First-principles data

We ran GGA-PBEsol on V_Si (q = 0) (site 2 of 5) in SnCSi₁₄ (P4̄2m) (32-atom cell) and found that its average outward breathing displacement of the defect's nearest neighbours is -0.093 Å and its displacement d_max of the most displaced host atom is 0.178 Å.
When Al_Ga (q = 0) (site 1 of 2) in ordered Ga₀.₅Al₀.₅P (R3m) (under -2.4% of biaxial strain in the (0001) plane ({111} on the underlying cubic axes), 32-atom cell) is calculated with GGA-PBEsol, the average outward breathing displacement of the defect's nearest neighbours is 0.005 Å and the displacement d_max of the most displaced host atom is 0.008 Å.
We ran GGA-PBE on Ga_As (q = 0) (next to 3 Ga and 1 In) in GaInPAs (P3m1) (32-atom cell) and found that its average outward breathing displacement of the defect's nearest neighbours is 0.010 Å and its displacement d_max of the most displaced host atom is 0.058 Å.
We ran r2SCAN+rVV10 on a neutral O vacancy in CrOCl (Pmmn) (24-atom cell) and found that its average outward breathing displacement of the defect's nearest neighbours is -0.008 Å and its displacement d_max of the most displaced host atom is 0.060 Å.